Calculated properties

Compound	Symmetry	Method	Quadrupole coupling size (Br) [MHz]	Highest NQR line (Br) [MHz]
C15H18BrNO3	P21	r2SCAN+rVV10	550	275